Calculated properties

When triclinic RbMnRu2O8 (space group P-1, triclinic) is calculated with r²SCAN, the hole effective mass along b is 0.80 m_0, the hole eff. mass (5° from bc-plane normal) is 7.0 m_0 and the hole effective mass perpendicular to the ab plane is 26 m_0.
We ran r²SCAN on tetragonal Rh2InSi (space group P4/mmm, tetragonal) and found that its unscreened Drude ħω_p is 5.24 eV, its lowest unscreened intraband plasma energy over electric-field directions is 4.83 eV, its first (lowest) plasmon energy is 18.76 eV, its opaque-surface solar absorptance α_sol is 47 %, its VLT (10 nm film) is 26 % and its bandwidth of hyperbolic dispersion is 0.00 eV.
We ran r²SCAN on monoclinic La3Zn2Ge4 (space group C2/m, monoclinic) and found that its shortest Zn–Ge bond length is 2.49 Å, its first-neighbor distance r(Ge–Ge) is 2.59 Å and its shortest La–Ge bond length is 3.06 Å.
When rhombohedral LiPaSe2 (space group R-3m, rhombohedral) is calculated with r²SCAN, the max. atomic-sphere spin moment m_s is 1.24 μB.